First-principles data

Calculations on tetragonal Na2CuPS4 [I-42m] with DSH yield a photon energy at which the absorption coefficient reaches 10 μm⁻¹ of 3.592 eV, a reflectivity R(λ = 589 nm) of 15.86 %, an index of refraction n for 589 nm light of 2.323, an extinction coefficient at 589 nm of 0.000, an index of refraction n for 193 nm light of 2.443 and an extinction coefficient at 193 nm of 0.955.
Calculations on tetragonal Pb2Zn2SeTe3 [P-4m2] (cell parameters taken from Cd2Zn2SeTe3) with r²SCAN yield a photon energy at which the absorption coefficient reaches 10 μm⁻¹ of 1.482 eV, a reflectivity R(λ = 589 nm) of 34.25 %, an index of refraction n for 589 nm light of 3.608, an extinction coefficient at 589 nm of 0.846, an index of refraction n for 193 nm light of 1.440 and an extinction coefficient at 193 nm of 2.065.
Calculations on KNbO3 [Pm-3m] (+2% uniaxial strain along [001]) with r²SCAN yield a photon energy at which the absorption coefficient reaches 10 μm⁻¹ of 2.759 eV, a reflectivity R(λ = 589 nm) of 20.52 %, an index of refraction n for 589 nm light of 2.657, an extinction coefficient at 589 nm of 0.000, an index of refraction n for 193 nm light of 1.533 and an extinction coefficient at 193 nm of 0.584. In the lab, unstrained KNbO3 (Amm2) shows a refractive index of 2.33 (at 633 nm).
With r²SCAN, we obtain for monoclinic Sr2LuSbO6 [C2/m] a photon energy at which the absorption coefficient reaches 10 μm⁻¹ of 5.307 eV, a reflectivity R(λ = 589 nm) of 10.64 %, an index of refraction n for 589 nm light of 1.968, an extinction coefficient at 589 nm of 0.000, an index of refraction n for 193 nm light of 2.340 and an extinction coefficient at 193 nm of 0.330.
Calculations on PbN3Br [P21/m] (on the lattice of PbN3Cl) with evGW0@PBEsol yield a photon energy at which the absorption coefficient reaches 10 μm⁻¹ of 4.267 eV, a reflectivity R(λ = 589 nm) of 17.40 %, an index of refraction n for 589 nm light of 2.431, an extinction coefficient at 589 nm of 0.000, an index of refraction n for 193 nm light of 2.256 and an extinction coefficient at 193 nm of 1.624.
With revM06, we obtain for tetragonal strontium tin oxide (-3.6% uniaxial strain parallel to [110]) a photon energy at which the absorption coefficient reaches 10 μm⁻¹ of 6.826 eV, a reflectivity R(λ = 589 nm) of 7.799 %, an index of refraction n for 589 nm light of 1.775, an extinction coefficient at 589 nm of 0.000, an index of refraction n for 193 nm light of 2.063 and an extinction coefficient at 193 nm of 0.030.
Calculations on tetragonal SrTa2O6 (strontium metatantalate) [P4/mmm] ((001) biaxial strain, ε = +1%) with GGA-PBEsol yield a photon energy at which the absorption coefficient reaches 10 μm⁻¹ of 3.322 eV, a reflectivity R(λ = 589 nm) of 18.04 %, an index of refraction n for 589 nm light of 2.477, an extinction coefficient at 589 nm of 0.000, an index of refraction n for 193 nm light of 0.992 and an extinction coefficient at 193 nm of 1.397.
Calculations on trigonal Hf3SnS7Se [P3m1] with rev-vdW-DF2 yield a photon energy at which the absorption coefficient reaches 10 μm⁻¹ of 1.780 eV, a reflectivity R(λ = 589 nm) of 40.38 %, an index of refraction n for 589 nm light of 4.013, an extinction coefficient at 589 nm of 1.340, an index of refraction n for 193 nm light of 2.302 and an extinction coefficient at 193 nm of 2.277.
Calculations on monoclinic Rb2Na2Cu2SbP [Pm] with B1WC yield a photon energy at which the absorption coefficient reaches 10 μm⁻¹ of 2.088 eV, a reflectivity R(λ = 589 nm) of 30.66 %, an index of refraction n for 589 nm light of 3.404, an extinction coefficient at 589 nm of 0.492, an index of refraction n for 193 nm light of 1.274 and an extinction coefficient at 193 nm of 1.755.
Calculations on tetragonal ZnTe (zinc telluride) [P42/mnm] (+3% shear, axes [110] and [001]) with Hartree-Fock yield a photon energy at which the absorption coefficient reaches 10 μm⁻¹ of 8.471 eV, a reflectivity R(λ = 589 nm) of 10.85 %, an index of refraction n for 589 nm light of 1.982, an extinction coefficient at 589 nm of 0.000, an index of refraction n for 193 nm light of 2.274 and an extinction coefficient at 193 nm of 0.000. Experiment gives ZnTe (F-43m) a refractive index of 3.1 (300 K, near the band gap, on its long-wavelength side).
With AK13, we obtain for Mg2Cd2ZnTe5 [Imm2] a photon energy at which the absorption coefficient reaches 10 μm⁻¹ of 3.212 eV, a reflectivity R(λ = 589 nm) of 18.62 %, an index of refraction n for 589 nm light of 2.518, an extinction coefficient at 589 nm of 0.000, an index of refraction n for 193 nm light of 2.229 and an extinction coefficient at 193 nm of 2.188.
With r2SCAN+D3(BJ), we obtain for SO3 [P21/c] (+3% biaxial strain in the (001) plane) a photon energy at which the absorption coefficient reaches 10 μm⁻¹ of 6.984 eV, a reflectivity R(λ = 589 nm) of 6.394 %, an index of refraction n for 589 nm light of 1.677, an extinction coefficient at 589 nm of 0.000, an index of refraction n for 193 nm light of 2.017 and an extinction coefficient at 193 nm of 0.004.
With GGA-PBEsol, we obtain for monoclinic MoO3 (molybdic oxide) [Cc] a photon energy at which the absorption coefficient reaches 10 μm⁻¹ of 3.036 eV, a reflectivity R(λ = 589 nm) of 24.59 %, an index of refraction n for 589 nm light of 2.967, an extinction coefficient at 589 nm of 0.009, an index of refraction n for 193 nm light of 1.158 and an extinction coefficient at 193 nm of 0.764. In the lab, MoO3 (Pnma) shows a refractive index of 2.3.
With HLE17, we obtain for trigonal InAl5P2As4 [P3m1] ((0001) biaxial strain, ε = -1.5%) a photon energy at which the absorption coefficient reaches 10 μm⁻¹ of 2.932 eV, a reflectivity R(λ = 589 nm) of 25.41 %, an index of refraction n for 589 nm light of 3.030, an extinction coefficient at 589 nm of 0.082, an index of refraction n for 193 nm light of 1.895 and an extinction coefficient at 193 nm of 2.606.
Calculations on rhombohedral RaPtCl6 [R-3m] ((0001) biaxial strain, ε = +1.5%) with LAK yield a photon energy at which the absorption coefficient reaches 10 μm⁻¹ of 2.939 eV, a reflectivity R(λ = 589 nm) of 14.76 %, an index of refraction n for 589 nm light of 2.248, an extinction coefficient at 589 nm of 0.001, an index of refraction n for 193 nm light of 1.332 and an extinction coefficient at 193 nm of 0.535.
With r2SCAN+rVV10, we obtain for rhombohedral SnZnHf2O6 [R3] a photon energy at which the absorption coefficient reaches 10 μm⁻¹ of 3.629 eV, a reflectivity R(λ = 589 nm) of 12.72 %, an index of refraction n for 589 nm light of 2.109, an extinction coefficient at 589 nm of 0.000, an index of refraction n for 193 nm light of 2.473 and an extinction coefficient at 193 nm of 1.130.
Calculations on tetragonal CsInSe [P4/nmm] with DFT-LDA yield a photon energy at which the absorption coefficient reaches 10 μm⁻¹ of 1.802 eV, a reflectivity R(λ = 589 nm) of 35.07 %, an index of refraction n for 589 nm light of 3.759, an extinction coefficient at 589 nm of 0.713, an index of refraction n for 193 nm light of 1.163 and an extinction coefficient at 193 nm of 1.280.
With mBJ, we obtain for akimotoite (MgSiO3) [R-3] (+3% biaxial strain in the (11-20) plane) a photon energy at which the absorption coefficient reaches 10 μm⁻¹ of 8.514 eV, a reflectivity R(λ = 589 nm) of 5.577 %, an index of refraction n for 589 nm light of 1.618, an extinction coefficient at 589 nm of 0.000, an index of refraction n for 193 nm light of 1.742 and an extinction coefficient at 193 nm of 0.000. Experiment gives unstrained MgSiO3 (clinoenstatite, P21/c) a refractive index of 1.654 (at 589 nm).
Calculations on orthorhombic SbGaS2Se [Cmc21] with r2SCAN+D3(BJ) yield a photon energy at which the absorption coefficient reaches 10 μm⁻¹ of 2.319 eV, a reflectivity R(λ = 589 nm) of 32.35 %, an index of refraction n for 589 nm light of 3.629, an extinction coefficient at 589 nm of 0.174, an index of refraction n for 193 nm light of 1.586 and an extinction coefficient at 193 nm of 1.796.
With AM05, we obtain for hexagonal SbF3 (antimony(III) fluoride) [P63/mmc] a photon energy at which the absorption coefficient reaches 10 μm⁻¹ of 4.236 eV, a reflectivity R(λ = 589 nm) of 14.86 %, an index of refraction n for 589 nm light of 2.254, an extinction coefficient at 589 nm of 0.000, an index of refraction n for 193 nm light of 2.161 and an extinction coefficient at 193 nm of 1.991. When SbF3 (Ama2) is measured, the refractive index is 1.667 (at 589 nm, greatest principal value).
With r²SCAN, we obtain for tetragonal Ba5As2OSe [P4/mmm] a photon energy at which the absorption coefficient reaches 10 μm⁻¹ of 1.845 eV, a reflectivity R(λ = 589 nm) of 30.41 %, an index of refraction n for 589 nm light of 3.166, an extinction coefficient at 589 nm of 0.918, an index of refraction n for 193 nm light of 1.656 and an extinction coefficient at 193 nm of 1.413.
With r²SCAN, we obtain for Zn3Se2Te [I-4m2] (+2% uniaxial strain along [100]) a photon energy at which the absorption coefficient reaches 10 μm⁻¹ of 2.975 eV, a reflectivity R(λ = 589 nm) of 23.60 %, an index of refraction n for 589 nm light of 2.877, an extinction coefficient at 589 nm of 0.176, an index of refraction n for 193 nm light of 1.815 and an extinction coefficient at 193 nm of 2.153.
With N12-SX, we obtain for kesterite CdCu2GeSe4 (cell parameters taken from MgCu2GeSe4) a photon energy at which the absorption coefficient reaches 10 μm⁻¹ of 1.870 eV, a reflectivity R(λ = 589 nm) of 35.94 %, an index of refraction n for 589 nm light of 3.714, an extinction coefficient at 589 nm of 0.984, an index of refraction n for 193 nm light of 2.673 and an extinction coefficient at 193 nm of 1.648.
Calculations on tetragonal BeCu2GeS4 [I-4] ((001) plane strained biaxially by -1.5%, remaining dimensions unchanged) with r²SCAN yield a photon energy at which the absorption coefficient reaches 10 μm⁻¹ of 2.110 eV, a reflectivity R(λ = 589 nm) of 32.62 %, an index of refraction n for 589 nm light of 3.602, an extinction coefficient at 589 nm of 0.450, an index of refraction n for 193 nm light of 2.284 and an extinction coefficient at 193 nm of 1.480.
Calculations on cubic Rb3CoH6 [Fm-3m] ((111) plane strained biaxially by +2.4%, remaining dimensions unchanged) with HSE yield a photon energy at which the absorption coefficient reaches 10 μm⁻¹ of 5.166 eV, a reflectivity R(λ = 589 nm) of 8.066 %, an index of refraction n for 589 nm light of 1.793, an extinction coefficient at 589 nm of 0.000, an index of refraction n for 193 nm light of 1.959 and an extinction coefficient at 193 nm of 1.220.
Calculations on rhombohedral LiSc2NbO6 [R3] with GGA-PBEsol yield a photon energy at which the absorption coefficient reaches 10 μm⁻¹ of 3.934 eV, a reflectivity R(λ = 589 nm) of 16.31 %, an index of refraction n for 589 nm light of 2.355, an extinction coefficient at 589 nm of 0.000, an index of refraction n for 193 nm light of 2.119 and an extinction coefficient at 193 nm of 1.293.
Calculations on tetragonal GeZrO3 [P4mm] with sX-LDA yield a photon energy at which the absorption coefficient reaches 10 μm⁻¹ of 4.353 eV, a reflectivity R(λ = 589 nm) of 16.03 %, an index of refraction n for 589 nm light of 2.336, an extinction coefficient at 589 nm of 0.000, an index of refraction n for 193 nm light of 2.846 and an extinction coefficient at 193 nm of 1.102.
Calculations on Ba2BiSbO6 [R-3] (+1% biaxial strain in the (0001) plane, other dimensions held) with r²SCAN yield a photon energy at which the absorption coefficient reaches 10 μm⁻¹ of 3.221 eV, a reflectivity R(λ = 589 nm) of 16.27 %, an index of refraction n for 589 nm light of 2.352, an extinction coefficient at 589 nm of 0.000, an index of refraction n for 193 nm light of 2.132 and an extinction coefficient at 193 nm of 0.881.
Calculations on SrPbMgH6 [P3m1] (+3.6% shear strain between [0001] and [1-100]) with SCAN0 yield a photon energy at which the absorption coefficient reaches 10 μm⁻¹ of 4.423 eV, a reflectivity R(λ = 589 nm) of 17.22 %, an index of refraction n for 589 nm light of 2.419, an extinction coefficient at 589 nm of 0.000, an index of refraction n for 193 nm light of 1.990 and an extinction coefficient at 193 nm of 2.127.
With r²SCAN, we obtain for cubic NaVBr6 [F-43m] a photon energy at which the absorption coefficient reaches 10 μm⁻¹ of 0.895 eV, a reflectivity R(λ = 589 nm) of 4.297 %, an index of refraction n for 589 nm light of 1.331, an extinction coefficient at 589 nm of 0.360, an index of refraction n for 193 nm light of 1.312 and an extinction coefficient at 193 nm of 0.113.
Calculations on tetragonal AgBGeSe4 [I-4] with vdW-DF2 yield a photon energy at which the absorption coefficient reaches 10 μm⁻¹ of 1.238 eV, a reflectivity R(λ = 589 nm) of 31.57 %, an index of refraction n for 589 nm light of 2.478, an extinction coefficient at 589 nm of 1.546, an index of refraction n for 193 nm light of 1.761 and an extinction coefficient at 193 nm of 1.747.
With HSE, we obtain for cubic ZnO (zinc(II) oxide) [F-43m] a photon energy at which the absorption coefficient reaches 10 μm⁻¹ of 2.565 eV, a reflectivity R(λ = 589 nm) of 14.94 %, an index of refraction n for 589 nm light of 2.260, an extinction coefficient at 589 nm of 0.000, an index of refraction n for 193 nm light of 1.920 and an extinction coefficient at 193 nm of 0.413. In experiments on ZnO (P63mc), the refractive index is 2 (visible).